Simulation summary

Task: estimate the r2SCAN+rVV10 with HSE06 band edges result for Sb on Ge's site in K4GeSe4 (P-43n) (site 6c at 0.25 0.5 0, in the growth that favours it most).
Answer: defect formation enthalpy with the Fermi energy at midgap 0.87 eV

Q: What does r2SCAN give for a Ti–Ga defect pair (Ti_Hf–Ga_Hf) in ordered Hf0.5Zr0.5O2 (Pc) (alloy in an ordered configuration) (remark: the host may rearrange around Ga_Hf–Ti_Hf(+2); the host may rearrange around Ga_Hf(+1))?
A: The E_bind for (Ga_Hf-Ti_Hf)²⁺ formed from Ga_Hf¹⁺ + Ti_Hf¹⁺ (positive means attraction) is 0.10 eV.

Q: What does r2SCAN give for a dilute Te impurity in CaBe2Ge2-type SrPd2Sb2 (remark: it replaces Sb)?
A: The solution energy at the solubility limit is 0.99 eV and the ΔV on adding the solute is 4.9 Å³ per solute atom.

Q: What does r2SCAN+U give for the (10-1) surface plane of ferrous oxide (FeO) (C2/c) (FeO-terminated, with FeO beneath, from the bulk band edges)?
A: The E_vac − E_VBM is 4.17 eV.

Task: estimate the r2SCAN result for Ta9VO25(100) (I-4) (terminated by half a plane of O, with TaO2 beneath).
Answer: outward shift δz of outer O atoms with respect to mid-slab -0.10 Å

Q: What does r2SCAN+rVV10 give for KMo3Te3(11-20) (P6_3/m) (Te-terminated, with Te and Mo beneath)?
A: The outward shift δz of outer Te atoms with respect to mid-slab is -0.04 Å.

Q: What does r2SCAN with HSE06 band edges give for Pb4O(BO3)(PO4) (P2_1/c)?
A: The p-type pinning energy E_pin(p) − E_VBM is 1.20 eV.

Task: estimate the r2SCAN with HSE06 band edges result for BaZnPF (P4/nmm).
Answer: n-type Fermi-level limit below the conduction band edge -0.32 eV

Q: What does r2SCAN+rVV10 with HSE06 band edges give for a Te monovacancy in AgInTeSe (Cc)?
A: The (2+/0) transition level above the valence band is 0.09 eV and the (2+/0) transition level below the conduction band is 0.83 eV.

Task: estimate the r2SCAN+U result for VSiO3(010) (C2/c) (VO2-terminated, with VSi2O2 beneath, from the bulk band edges).
Answer: E_vac − E_VBM 4.06 eV

Task: estimate the r2SCAN+U result for a substitutionally disordered alloy of Ca0.25La0.75VO3 (Pnma).
Answer: mean magnitude of ms(V) inside atomic spheres 1.30 Bohr magnetons

Q: What does r2SCAN+rVV10 give for AlCrS3 (Cmc21)?
A: The net magnetisation M of the isolated layer is 3 μB per formula unit, the vertical distance between the top and bottom atoms of a layer is 6.71 Å, the repeat distance per layer in the bulk is 9.20 Å and the min. interlayer contact length is 3.76 Å.